Simulation summary

crystal & system & functional & remark & result \\
\hline
amorphous In-Ga-Zn oxide (In:Ga:Zn = 4:1:1) & In atom (bonded to 5 O at 2.07 to 2.17 Å), defect-free, quenched sample 4 & LAK on r2SCAN geometries & such values missed their lab check, which had only other elements; a learned potential made the glass & quadrupole coupling C_Q of ¹¹⁵In -199 MHz \\
amorphous phase of In-Ga-Zn-O with 1:3:2 cation stoichiometry & In atom (bonded to 6 O at 2.10 to 2.40 Å), defect-free, quenched sample 3 & LAK on r2SCAN geometries & such values missed their lab check, which had only other elements; a learned potential made the glass & quadrupole coupling C_Q of ¹¹⁵In -175 MHz \\
InGaZnO4 in the amorphous state & In atom (bonded to 5 O; 3.27 Å from the defect) at an O vacancy holding one H (charge -1; as H on metal; the missing O was bonded to 1 In and 3 Zn; nearest metals In at 1.4 Å, Zn at 2.2 Å, Zn at 2.4 Å, Zn at 3.0 Å and In at 3.2 Å) & r2SCAN & such values missed their lab check, which had only other elements; a learned potential made the glass; metals trap two of the electrons, and in HSE06 such forms are almost never as stable as charge +1; includes a lasting rearrangement of the glass & quadrupole coupling C_Q of ¹¹⁵In -190 MHz; field-gradient asymmetry η 0.70 \\
amorphous In-Ga-Zn oxide (In:Ga:Zn = 3:1:1) & In atom (bonded to 5 O at 2.06 to 2.20 Å), defect-free, quenched sample 3 & r2SCAN & such values missed their lab check, which had only other elements; a learned potential made the glass & quadrupole coupling C_Q of ¹¹⁵In -198 MHz; field-gradient asymmetry η 0.71 \\
amorphous phase of In-Ga-Zn-O with 4:2:3 cation stoichiometry & In atom (bonded to 6 O; 3.61 Å from the defect) at interstitial H (charge +1; as a hydroxyl; nearest metals Zn at 2.4 Å, In at 2.5 Å, Zn at 2.5 Å, In at 2.6 Å and In at 2.6 Å) & LAK on r2SCAN geometries & such values missed their lab check, which had only other elements; a learned potential made the glass & quadrupole coupling C_Q of ¹¹⁵In 113 MHz \\
amorphous phase of In-Ga-Zn-O with 3:1:2 cation stoichiometry & In atom (bonded to 5 O at 2.03 to 2.30 Å), defect-free, quenched sample 5 & r2SCAN with semicore states & such values missed their lab check, which had only other elements; a learned potential made the glass & quadrupole coupling C_Q of ¹¹⁵In 153 MHz \\
amorphous In-Ga oxide (In:Ga = 1:1) & In atom (bonded to 5 O; 3.21 Å from the defect) at an O vacancy (charge +2; the missing O was bonded to 2 In and 1 Ga; nearest metals In at 2.1 Å, Ga at 2.5 Å, In at 2.6 Å, In at 3.2 Å and In at 3.3 Å) & HSE06 on r2SCAN geometries & such values missed their lab check, which had only other elements; a learned potential made the glass; includes a lasting rearrangement of the glass & quadrupole coupling C_Q of ¹¹⁵In 278 MHz \\
amorphous indium zinc oxide with an atomic In:Zn ratio of 1:1 & In atom (bonded to 6 O; 2.85 Å from the defect) at interstitial H (charge +1; as a hydroxyl; nearest metals In at 2.6 Å, In at 2.6 Å, In at 2.7 Å, In at 2.8 Å and In at 2.8 Å) & HSE06 on r2SCAN geometries & such values missed their lab check, which had only other elements; a learned potential made the glass; includes a lasting rearrangement of the glass & quadrupole coupling C_Q of ¹¹⁵In 303 MHz \\
amorphous phase of In-Ga-Zn-O with 5:1:3 cation stoichiometry & In atom (bonded to 5 O; 3.44 Å from the defect) at an O vacancy holding one H (charge +1; as H on metal; the missing O was bonded to 3 In and 1 Zn; nearest metals In at 2.0 Å, In at 2.2 Å, Zn at 2.2 Å, In at 2.7 Å and In at 3.5 Å) & LAK on r2SCAN geometries & such values missed their lab check, which had only other elements; a learned potential made the glass & quadrupole coupling C_Q of ¹¹⁵In -115 MHz \\
amorphous In-Zn oxide (In:Zn = 1:3) & In atom (bonded to 6 O at 2.10 to 2.57 Å), defect-free, quenched sample 1 & r2SCAN & such values missed their lab check, which had only other elements; a learned potential made the glass & quadrupole coupling C_Q of ¹¹⁵In 246 MHz; field-gradient asymmetry η 0.41 \\
In2O3 in the amorphous state & In atom (bonded to 6 O; 3.80 Å from the defect) at interstitial H (charge +1; as a hydroxyl; nearest metals In at 2.6 Å, In at 2.8 Å, In at 2.9 Å, In at 3.2 Å and In at 3.3 Å) & LAK on r2SCAN geometries & such values missed their lab check, which had only other elements; a learned potential made the glass & quadrupole coupling C_Q of ¹¹⁵In -136 MHz \\
amorphous phase of In-Ga-Zn-O with 1:1:4 cation stoichiometry & In atom (bonded to 6 O; 3.77 Å from the defect) at interstitial H (charge -1; as H on metal; nearest metals Zn at 1.6 Å, Zn at 1.7 Å, Zn at 2.9 Å, Ga at 3.2 Å and In at 3.5 Å) & LAK on r2SCAN geometries & such values missed their lab check, which had only other elements; a learned potential made the glass; usually not the lowest form at this charge; includes a lasting rearrangement of the glass; the sign means little, as η is near 1 & quadrupole coupling C_Q of ¹¹⁵In 152 MHz \\